r2SCAN+rVV10//rev-vdW-DF2 predicts that the reaction CoCp2* + O* → Co(cyclo[CCHCHCHCH])(Cp)* + OH* on Co(0001) (remark: the same calculation in rev-vdW-DF2 missed its lab check) has an energy barrier measured from the isolated adsorbed reactants of 0.53 eV.

r2SCAN+rVV10//rev-vdW-DF2 predicts that the elementary step CHC(C)O* + O* → CC(C)O* + OH* on Ru(10$\bar{1}$5) (remark: the same calculation in rev-vdW-DF2 missed its lab check) has an energy barrier measured from the isolated adsorbed reactants of 1.77 eV.

r2SCAN+rVV10//rev-vdW-DF2 predicts that the reaction Sc(acac)2* + H* → Sc(acac)* + Hacac* on Al/Sc-terminated Al3Sc(111) (Hacac: acetylacetone (enol), acac: acetylacetonate) (remark: the same calculation in rev-vdW-DF2 missed its lab check; the saddle is only one stage's, and another may be higher; the barrier may be too low, as DFT didn't follow the whole path; DFT didn't follow the whole path; the saddle is mainly another motion than the bond's breaking) has an energy barrier measured from the isolated adsorbed reactants of 2.91 eV.

rev-vdW-DF2 gives the reaction Cu(dmap)* + O* → Cu(CH3N(CH3)CH2C(CH3)O)* + OH* on Cu(111) (dmap: 1-dimethylamino-2-propoxide) (remark: this method missed its lab check) an energy barrier measured from the isolated adsorbed reactants of 1.02 eV.

optB88-vdW//rev-vdW-DF2 gives the conversion of surface-bound MoOCl$_3$ and BH$_2$ into surface-bound MoOCl$_2$ and BH$_2$Cl on Mo(110) (remark: the same calculation in rev-vdW-DF2 missed its lab check; only an estimate, as no saddle converged) an energy barrier measured from the isolated adsorbed reactants of 1.08 eV.

RPBE//rev-vdW-DF2 predicts that the reaction acac* + HCOOH* → Hacac* + HCOO* on Rh(111) (Hacac: acetylacetone (enol), acac: acetylacetonate) has an energy barrier measured from the isolated adsorbed reactants of 0.27 eV.

r2SCAN+rVV10//rev-vdW-DF2 predicts that H transfer from CH$_3$OH* to Me-amd* to form HMe-amd* and CH$_3$O* on Ir(111) (HMe-amd: N,N'-dimethylacetamidine, Me-amd: N,N'-dimethylacetamidinate) (remark: the same calculation in rev-vdW-DF2 missed its lab check) has an energy barrier measured from the isolated adsorbed reactants of 0.36 eV.

rev-vdW-DF2 predicts that the reaction H2* + F* → HF* + H* on Si-terminated hexagonal MoSi2(10-11) (remark: this method missed its lab check; DFT didn't follow the whole path) has an energy barrier measured from the isolated adsorbed reactants of 1.33 eV.